Calculated properties

MGGAC predicts that Ba3PbO4 (Cmmm) (remark: doubtful) has an electron effective mass of 0.68 m_e.

LDA predicts that MnPt2Sb (Fm-3m) (remark: doubtful: it includes the strain energy of another functional's geometry) has a formation energy of -0.03 eV/atom.

MACE-MPA-0 (machine-learned potential) predicts that Ni7Ga (I4/mmm) has an elastic constant C44 of 115.3 GPa, a Poisson's ratio (Hill average) of 0.314, a longitudinal speed of sound in a polycrystal of 5.756 km/s, a transverse speed of sound in a polycrystal of 2.999 km/s and an elastic Debye temperature of 446.7 K.

GFN1-xTB (tight binding) predicts that InB4P3N2 (R3m) has a density of states within about 0.2 eV of the Fermi level of 0.103 states/eV per atom.